Compound; Space group; System; Functional; Remark; Result; expt.
Ti3VC2P2; P3m1; -; r2SCAN; -; volume 12.2 Å³ per atom; -
ordered Ta0.5Nb0.5C; P-3m1, No. 164; under 4 GPa; r2SCAN; doubtful; density of states within about 0.2 eV of the Fermi level 0.458 states/eV per atom; -
Ta4Nb5; P-3m1, No. 164; -; r2SCAN; -; "lattice constant a 4.677 Å; lattice constant c 8.558 Å; density 12.17 g/cm³; mean distance to the nearest neighbour 2.838 Å"; -
Nb3Al; P4/mmm; -; r2SCAN; -; volume 17.4 Å³ per atom; -
AlB2-type ZrB2; P6/mmm, No. 191; uniaxial strain ∥ [0001]: +1%; SevenNet-l3i5 (machine-learned potential); -; "energy relative to the unstrained cell 1.163 meV/atom; uniaxial stress, positive in tension 3.578 GPa"; -
Ge2H6Zn; P2_1/c, No. 14; -; r²SCAN-L; doubtful: it includes the strain energy of another functional's geometry; energy of formation 0.14 eV per atom; -
NbMn2Te6; C2/m, No. 12; -; HSEsol; -; calculated band gap 0.00 eV; -
SrTiSb; I4/mmm, No. 139; -; v2-sregTM; -; density of states within about 0.2 eV of the Fermi level 1.079 states/eV per atom; -
Pd3Au2Al; Cmmm; -2% biaxial strain in the (001) plane; r2SCAN; -; "longest distance from Pd to its first shell of neighbours 3.284 Å; strain normal to the (001) plane 3.275 %"; -
PdPbI6; R-3m; -; r²SCAN-L; doubtful: the average over energy may be far from the value at the Fermi level itself, and can even change the other way; density of states within about 0.2 eV of the Fermi level 0.496 states/eV per atom; -
Cd7S5SeTe; R3m, No. 160; -; PET-OMat-S (machine-learned potential); -; "shear modulus (Hill average) 16.19 GPa; Young's modulus (Hill average) 43.67 GPa; elastic constant C11 70.53 GPa; elastic constant C12 39.49 GPa; elastic constant C13 32.57 GPa; elastic constant C33 82.00 GPa"; -
Cd2SnGeP4; Fmm2, No. 42; -; PBEsol; -; "density 4.748 g/cm³; mean distance to the nearest neighbour 2.421 Å"; -
C14H14NiO16; P-1; -; LDA; -; calculated band gap 0.98 eV; -
GaAl4N2P3; I-4m2; -; TASK; -; median energy of the optical transitions 6.445 eV; -
Fe3C; P6322; -0.75% biaxial strain in the (0001) plane; PBEsol; -; strain normal to the (0001) plane 0.664 %; -
rutile SnO2; -; -; PBEsol; doubtful; static permittivity 12.3; static permittivity 14 (cassiterite, natural mineral grains)
ZnAl2O4 spinel; Fd-3m; +0.5% uniaxial strain along [110]; LAK; -; mean electron mass 0.38 electron masses; -
BeSnZnSe3; P3m1, No. 156; -; PBEsol; -; "density 5.015 g/cm³; mean distance to the nearest neighbour 2.427 Å; lattice constant a 3.805 Å; lattice constant c 11.36 Å; mean distance from the Be site to its 6 nearest neighbours 2.988 Å"; -
Ag2CdSiS2Se2; C2, No. 5; biaxially strained by -1.6% in the (001) plane; r2SCAN; -; mean electron mass 0.17 electron masses; -
Mg3S2Te; Immm; -; PBEsol; -; bulk modulus 65 GPa; -
Ta2FeSi2; P4/mbm, No. 127; under 4 GPa; PBEsol; -; calculated band gap 0.00 eV; -
Ge4SiC; P3m1; at 15 GPa; r2SCAN; -; change in volume -12.37 %; -
TiWSi4; P4/nmm; -; HSE06; -; density of states within about 0.4 eV of the Fermi level 0.263 states/eV per atom; -
BaLaFe4O7; I-4; -; TASK; -; largest spin moment on one atom 3.803 μB; -